| Formula | Space group | Case | Theory | Remark | Result |
|---|---|---|---|---|---|
| zinc-blende ZnSe | F4̄3m | point defect Hᵢ, charge state +1, free-carrier scattering neglected, defect concentration 1 × 10²⁰ cm⁻³ | PBEsol (partly with r²SCAN force constants) + T-matrix and Boltzmann transport | the same calculation in r2SCAN missed its lab check on dopants that give free carriers; the defect's scattering is probably a little low; rough, as an atom is too loosely held to be harmonic | avg. phonon-defect scattering rate (ΔIFC only, f = 0.5 THz) 0.67 ns⁻¹; avg. phonon-defect scattering rate (ΔIFC only, f = 1 THz) 43 ns⁻¹; avg. phonon-defect scattering rate (ΔIFC only, f = 1.5 THz) 60 ns⁻¹; avg. phonon-defect scattering rate (ΔIFC only, f = 2 THz) 44 ns⁻¹; avg. phonon-defect scattering rate (ΔIFC only, f = 3 THz) 26 ns⁻¹ |
| wurtzite gallium nitride | - | point defect Alᵢ, charge state +1, free-carrier scattering neglected, defect concentration 1 × 10²⁰ cm⁻³ | HSE06 (partly with r²SCAN force constants) + T-matrix and Boltzmann transport | the same calculation in r2SCAN missed its lab check on dopants that give free carriers; the defect's scattering is probably a little low; rough, as an atom is too loosely held to be harmonic | avg. phonon-defect scattering rate (ΔIFC only, f = 1 THz) 0.33 ns⁻¹; avg. phonon-defect scattering rate (ΔIFC only, f = 1.5 THz) 9.9 ns⁻¹; avg. phonon-defect scattering rate (ΔIFC only, f = 2 THz) 140 ns⁻¹; avg. phonon-defect scattering rate (ΔIFC only, f = 3 THz) 16 ns⁻¹; avg. phonon-defect scattering rate (ΔIFC only, f = 4 THz) 58 ns⁻¹; avg. phonon-defect scattering rate (ΔIFC only, f = 6 THz) 100 ns⁻¹ |